{"compound": "Pt5SnP", "space_group": "P4/mmm", "system": "(100) surface, ending in Pt3P over Pt2Sn and, on the other side, ending in Pt2Sn over Pt3P", "method": "r²SCAN", "mean surface energy [J/m²]": 1.38, "mean tensile surface stress averaged over directions [N/m]": 2.8}
{"compound": "Al2(CN2)3", "space_group": "R-3c, #167", "system": "substitutional O impurity at the N site", "method": "r2SCAN with HSE06 band edges", "remark": "further charges may be stable", "transition level above valence band (+1/0) [eV]": 2.85, "transition level below conduction band (+1/0) [eV]": 1.32, "transition level above valence band (0/-1) [eV]": 2.95, "transition level below conduction band (0/-1) [eV]": 1.22}
{"compound": "ordered Hg0.25Zn0.75Se", "space_group": "Pmn2_1, #31", "system": "Se-on-Zn antisite, site 2a at 0 0.83 0.49", "method": "r2SCAN+rVV10 with HSE06 band edges", "zero phonon line (hole capture at charge -2) [eV]": 1.23, "relaxation energy (hole capture at charge -2) [eV]": 0.36, "mean phonon energy (hole capture at charge -2) [meV]": 14, "lower bound on the Huang Rhys factor (hole capture at charge -2)": 25.3, "classical barrier to nonradiative capture (hole capture at charge -2) [eV]": 0.53, "emission peak if radiative (hole capture at charge -2) [eV]": 0.87}
{"compound": "Nb4GaC2P", "space_group": "P-6m2", "system": "neutral Ga vacancy, Ga-rich", "method": "r²SCAN", "formation energy [eV]": 2.21}